Within WC, the (100) surface of CaLaZn (I4mm) (7.2 Å film) is found to have a calculated band gap of 0.00 eV.
Within sX-LDA, cubic TiC is found to have a calculated band gap of 0.00 eV.
Within r²SCAN+rVV10, tetragonal Ti5WCo4 (P4/mmm) is found to have a calculated band gap of 0.00 eV.
Within HISS, the rhombohedral Sc2C (11-20) surface (R-3m) (thickness t = 13.2 Å) is found to have a calculated band gap of 0.00 eV.
the tetragonal Tl2MnCl2Br4 (101) surface (I4/mmm) (thickness t = 5.7 Å) was studied in HSE, where its calculated band gap equals 1.44 eV.
Within HISS, the tetragonal La2BiTe (110) surface (I41/amd) (thickness t = 9.2 Å) is found to have a calculated band gap of 0.00 eV.
Within WC, the tetragonal Ti3Ni5 (110) surface (P4/mmm) (thickness t = 4.3 Å) is found to have a calculated band gap of 0.00 eV.
the orthorhombic Pt5NiCu6 (001) surface (Immm) (thickness t = 17.1 Å) was studied in HSE, where its calculated band gap equals 0.00 eV.
Within r²SCAN, the (110) surface of Fe2PtPdNi2 (P4/mmm) (3.7 Å film) is found to have a calculated band gap of 0.00 eV.
Within PBEsol+DMFT, the (10-10) surface of WCo4Al (P-3m1) (4.0 Å film) is found to have a calculated band gap of 0.00 eV.
cubic Ba2AlBiO6 (Fm-3m) was studied in M06-SX, where its calculated band gap equals 2.08 eV.
the monoclinic Mg6InGa5 (010) surface (C2/m) (thickness t = 19.3 Å) was studied in HSE, where its calculated band gap equals 0.00 eV.
hexagonal La6InPbGe (P-6) was studied in HSE, where its calculated band gap equals 0.00 eV.
Within HSE, SnSiCo6Ge4 (P6/mmm) is found to have a calculated band gap of 0.00 eV.
Within HSE, orthorhombic ZrPtGa2 (Pnma) is found to have a calculated band gap of 0.00 eV.
monoclinic YSc2H3I6 (Cm) was studied in rVV10, where its calculated band gap equals 2.05 eV.